DFT results

Q: What does SevenNet-0 (machine-learned potential) give for PtPd7Si4 (space group Pmm2)?
A: The volume is 14.6 Å^3/atom.

Task: estimate the SevenNet-l3i5 (machine-learned potential) result for SnPd₂Au (space group Ama2).
Answer: volume 17.5 Å^3/atom

Q: What does DFT-PBEsol give for Zn₃Cd₃Mg₂O₈ (space group P3m1) (-2.4% axial strain in the [0001] direction)?
A: The volume is 13.4 Å^3/atom.

Q: What does PBE+U give for V₄NdSr₃O₁₂ (space group Cm)?
A: The volume is 12.0 Å^3/atom.

Task: estimate the rVV10 result for ScBN₂ (space group Pmma).
Answer: volume 10.4 Å^3/atom

Task: estimate the GFN1-xTB (tight binding) result for zinc-blende SiGe (space group F-43m).
Answer: volume 23.1 Å^3/atom

Q: What does DFT-PBEsol give for Al₄As₃Sb (space group Cm)?
A: The volume is 24.3 Å^3/atom.

Q: What does DFT-PBE give for V₅Ta₂TiC₄ (space group P3m1) (-4.5% (0001) biaxial strain)?
A: The volume is 11.3 Å^3/atom.